First-principles data

HSE run on CaCd3O4 in Pm-3m (remark: doubtful: it includes the strain energy of another functional's geometry) finished: ΔE_mix vs. Fm-3m CaO and Fm-3m CdO = -14 meV per atom
rev-vdW-DF2 run on Hf2S in P6_3/mmc, (0001) in-plane biaxial strain of -0.75% finished: strain energy per atom = 1.585 meV per atom, average in-plane stress (tensile positive) = -1.665 GPa
r²SCAN+rVV10 run on CaTlSeCl in R3m finished: volume per atom = 29.3 Å^3/atom
HSE run on Mg3HgS4 in Cmmm finished: calculated band gap = 1.05 eV
r²SCAN run on AgZrSe2 in P-3m1 finished: volume per atom = 21.7 Å^3/atom
GGA-PBEsol run on CsAsSTe in R3m finished: calculated smallest direct gap = 1.402 eV
LDA+U run on SrLaIr4Ge4 in Cmmm finished: calculated band gap = 0.00 eV
GGA-PBEsol run on Zr2PdNiZn2In2 in P-4m2 finished: density of electronic states g(E) within roughly 0.2 eV on either side of the Fermi level = 0.380 states/eV per atom
r²SCAN+D3(BJ) run on MgIn2S4 in I-42m, keeping the MgIn2Se4 lattice finished: calculated band gap = 1.84 eV
HSE run on Cs2Cd2SSe2 in C2/m, (100) in-plane biaxial strain of -1% finished: lattice parameter along the a axis = 14.53 Å, lattice parameter b = 4.409 Å, c-axis lattice parameter = 8.724 Å, theoretical density = 4.756 g/cm³, average distance from each atom to its closest neighbor = 2.804 Å, shortest S nearest-neighbour distance = 2.487 Å
r²SCAN run on hexagonal Pd2Si finished: lattice parameter along the a axis = 6.475 Å, c-axis lattice parameter = 3.496 Å, theoretical density = 9.455 g/cm³, average distance from each atom to its closest neighbor = 2.461 Å, minimum Pd–neighbor distance d_min = 2.411 Å; vs experimental value: a = 6.496 Å (Fe2P type (C22), Pd-rich limit), density = 9.59 g/cm³
GGA-PBEsol run on Co2PtNi in I4/mmm, (100) in-plane biaxial strain of -1% finished: volume per atom = 11.6 Å^3/atom